We ran r²SCAN+rVV10 on an isolated slab of 6 cation layers cleaved from bulk Fm-3m fluorite CeO2 parallel to (100) (uncapped, biaxial strain: +2%) (remark: not checked against measurements) and found that its interlayer spacing between cation layers 1 and 2 (numbered from the surface, averaged over both faces) is 2.714 Å, its interlayer spacing between cation layers 2 and 3 (numbered from the surface, averaged over both faces) is 2.696 Å and its interlayer spacing between cation layers 3 and 4 (numbered from the surface, averaged over both faces) is 2.691 Å.